Relaxed structures from a DFT study of the hcp Ru(0001) / 3 atomic planes of O-terminated rutile RuO2(100) / hcp Ru(0001) junction

They can include metastable forms and reference structures, such as a clean host or a free molecule. Learned potentials proposed many of the starting structures, and made any amorphous part.

One of the parted halves (Ru60), relaxed in r2SCAN with the first 24 atoms held:
60
Lattice="4.6161 0 0 0 15.9942 0 0 0 35" pbc="T T F"
Ru 1.539 0 6.5
Ru 3.847 1.333 6.5
Ru 1.539 2.666 6.5
Ru 3.847 3.999 6.5
Ru 1.539 5.331 6.5
Ru 3.847 6.664 6.5
Ru 1.539 7.997 6.5
Ru 3.847 9.33 6.5
Ru 1.539 10.663 6.5
Ru 3.847 11.996 6.5
Ru 1.539 13.329 6.5
Ru 3.847 14.661 6.5
Ru 0 0 8.648
Ru 2.308 1.333 8.648
Ru 0 2.666 8.648
Ru 2.308 3.999 8.648
Ru 0 5.331 8.648
Ru 2.308 6.664 8.648
Ru 0 7.997 8.648
Ru 2.308 9.33 8.648
Ru 0 10.663 8.648
Ru 2.308 11.996 8.648
Ru 0 13.329 8.648
Ru 2.308 14.661 8.648
Ru 1.536 0 10.794
Ru 3.844 1.333 10.794
Ru 1.536 2.666 10.794
Ru 3.844 3.999 10.794
Ru 1.536 5.332 10.794
Ru 3.844 6.664 10.794
Ru 1.536 7.997 10.794
Ru 3.844 9.33 10.794
Ru 1.535 10.663 10.794
Ru 3.844 11.996 10.794
Ru 1.535 13.329 10.794
Ru 3.844 14.661 10.794
Ru 4.615 0 12.956
Ru 2.307 1.333 12.956
Ru 4.615 2.665 12.956
Ru 2.307 3.998 12.956
Ru 4.616 5.331 12.956
Ru 2.307 6.664 12.956
Ru 4.615 7.997 12.957
Ru 2.307 9.33 12.956
Ru 4.615 10.663 12.957
Ru 2.307 11.995 12.956
Ru 4.615 13.328 12.957
Ru 2.307 14.661 12.956
Ru 3.846 1.33 15.03
Ru 1.537 2.662 15.03
Ru 3.846 3.994 15.03
Ru 1.537 5.328 15.03
Ru 3.846 6.661 15.03
Ru 1.536 7.994 15.031
Ru 3.846 9.326 15.03
Ru 1.535 10.66 15.031
Ru 3.846 11.993 15.03
Ru 1.536 13.325 15.031
Ru 3.845 14.658 15.03
Ru 1.536 15.991 15.03

One of the parted halves (O10Ru65), relaxed in r2SCAN with the first 24 atoms held:
75
Lattice="4.6161 0 0 0 15.9942 0 0 0 35" pbc="T T F"
Ru 2.263 1.245 26.043
Ru 4.572 2.578 26.043
Ru 2.263 3.911 26.043
Ru 4.572 5.244 26.043
Ru 2.263 6.577 26.043
Ru 4.572 7.91 26.043
Ru 2.263 9.242 26.043
Ru 4.572 10.575 26.043
Ru 2.263 11.908 26.043
Ru 4.572 13.241 26.043
Ru 2.263 14.574 26.043
Ru 4.572 15.907 26.043
Ru 3.802 1.245 28.191
Ru 1.494 2.578 28.191
Ru 3.802 3.911 28.191
Ru 1.494 5.244 28.191
Ru 3.802 6.577 28.191
Ru 1.494 7.91 28.191
Ru 3.802 9.242 28.191
Ru 1.494 10.575 28.191
Ru 3.802 11.908 28.191
Ru 1.494 13.241 28.191
Ru 3.802 14.574 28.191
Ru 1.494 15.907 28.191
O 2.886 5.757 15.322
O 1.503 8.182 16.196
O 3.74 1.507 16.427
O 0.678 12.027 16.364
Ru 2.532 6.625 16.699
O 4.242 2.099 17.386
Ru 4.582 8.038 17.451
Ru 4.484 10.702 17.503
Ru 2.139 11.818 17.514
Ru 2.355 9.325 17.559
O 0.801 3.975 18.243
O 3.043 5.424 18.158
O 2.116 1.283 18.331
O 2.233 14.386 18.329
O 4.514 15.733 18.306
Ru 3.797 1.304 19.333
Ru 1.569 5.236 19.535
Ru 1.437 15.857 19.514
Ru 1.474 2.634 19.59
Ru 3.933 3.956 19.576
Ru 3.791 6.616 19.605
Ru 1.482 7.902 19.642
Ru 1.483 10.551 19.622
Ru 3.819 11.904 19.641
Ru 1.473 13.157 19.646
Ru 3.779 14.489 19.6
Ru 3.793 9.219 19.656
Ru 2.278 1.221 21.741
Ru 4.553 2.556 21.661
Ru 2.265 3.919 21.741
Ru 4.563 5.246 21.746
Ru 4.564 13.246 21.732
Ru 4.566 15.92 21.731
Ru 2.281 6.599 21.763
Ru 4.595 7.901 21.797
Ru 2.269 9.231 21.762
Ru 4.557 10.568 21.778
Ru 2.259 11.904 21.77
Ru 2.265 14.591 21.764
Ru 3.796 1.251 23.909
Ru 1.492 2.57 23.888
Ru 3.809 3.902 23.896
Ru 1.501 5.24 23.882
Ru 3.804 6.577 23.916
Ru 1.492 7.908 23.934
Ru 3.801 9.24 23.919
Ru 1.495 10.583 23.904
Ru 3.806 11.911 23.93
Ru 1.494 13.246 23.912
Ru 3.803 14.577 23.923
Ru 1.482 15.914 23.9

One of the parted halves (O10Ru65, net moment 2 μB), relaxed in r2SCAN with the first 24 atoms held:
75
Lattice="4.6161 0 0 0 15.9942 0 0 0 35" pbc="T T F"
Ru 2.263 1.245 26.043
Ru 4.572 2.578 26.043
Ru 2.263 3.911 26.043
Ru 4.572 5.244 26.043
Ru 2.263 6.577 26.043
Ru 4.572 7.91 26.043
Ru 2.263 9.242 26.043
Ru 4.572 10.575 26.043
Ru 2.263 11.908 26.043
Ru 4.572 13.241 26.043
Ru 2.263 14.574 26.043
Ru 4.572 15.907 26.043
Ru 3.802 1.245 28.191
Ru 1.494 2.578 28.191
Ru 3.802 3.911 28.191
Ru 1.494 5.244 28.191
Ru 3.802 6.577 28.191
Ru 1.494 7.91 28.191
Ru 3.802 9.242 28.191
Ru 1.494 10.575 28.191
Ru 3.802 11.908 28.191
Ru 1.494 13.241 28.191
Ru 3.802 14.574 28.191
Ru 1.494 15.907 28.191
O 2.09 5.766 15.772
O 4.293 2.066 15.942
O 3.443 2.918 15.869
O 1.354 8.255 16.185
O 0.626 12.063 16.349
Ru 2.251 6.719 17.16
Ru 4.539 8.098 17.47
Ru 2.33 9.335 17.535
Ru 4.418 10.759 17.489
Ru 2.082 11.876 17.504
O 0.753 3.837 18.21
O 3.113 5.212 18.212
O 2.264 1.361 18.339
O 2.236 14.439 18.321
O 4.512 15.91 18.336
Ru 1.495 5.273 19.397
Ru 3.784 6.616 19.521
Ru 1.465 15.919 19.508
Ru 3.785 1.283 19.588
Ru 1.487 2.637 19.607
Ru 3.941 3.894 19.594
Ru 1.443 7.94 19.645
Ru 1.468 10.579 19.612
Ru 3.807 11.924 19.646
Ru 1.472 13.202 19.639
Ru 3.798 14.528 19.569
Ru 3.766 9.23 19.653
Ru 4.579 2.564 21.723
Ru 2.264 3.923 21.749
Ru 4.568 5.242 21.733
Ru 2.267 6.585 21.721
Ru 4.569 13.258 21.724
Ru 4.586 15.915 21.747
Ru 2.291 1.224 21.762
Ru 4.572 7.89 21.794
Ru 2.255 9.235 21.758
Ru 4.548 10.576 21.77
Ru 2.253 11.913 21.763
Ru 2.278 14.595 21.757
Ru 3.802 1.245 23.936
Ru 1.499 2.576 23.897
Ru 3.809 3.908 23.909
Ru 1.499 5.248 23.873
Ru 3.798 6.574 23.903
Ru 1.49 7.906 23.926
Ru 3.798 9.241 23.912
Ru 1.49 10.583 23.898
Ru 3.804 11.91 23.924
Ru 1.493 13.245 23.91
Ru 3.803 14.574 23.927
Ru 1.481 15.905 23.914
